DFT results

MACE-MPA-0 (machine-learned potential) gives Sr2ZrTiO6 (Fm-3m) (-2% uniaxial strain along [001]) a V/N of 13.3 A^3/atom.

GGA-PBEsol gives PtPdNi2Si4 (Pm) (+1% biaxial strain in the (010) plane) a V/N of 13.4 A^3/atom.